Computed values

According to r²SCAN+rVV10, InGaAsP (R3m) has a lattice thermal conductivity in its best direction at 300 K by the Boltzmann equation in r2SCAN of 22.57 W/(m K).

According to r²SCAN+rVV10, Ti2Nb (P-3m1) has a volume of 17.4 Å³/atom.

At the r2SCAN level, Tl₃ReO₆ (P-1) shows a bulk modulus of 21 GPa.

According to r²SCAN+rVV10, Cd₄ZnS₅ (I-4) has a bulk modulus of 66 GPa.

At the r2SCAN level, barium perrhenate (I-4) (remark: without LO-TO splitting) shows a highest zone-center phonon frequency of 1005 cm-1.

According to r2SCAN, KTl₂La₃Se₆ (P-3m1) has a bulk modulus of 37 GPa.

According to strained cells' stresses (r²SCAN), ZrIBr (Pnnm) (temperature: 900, bands: hse06, carriers: holes, doping: 19) has a longitudinal modulus, as AMSET was given it of 40 GPa.

At the r2SCAN level, NaBa4Y2B8O18Cl3 (P42nm) shows a volume of 15.0 Å³/atom.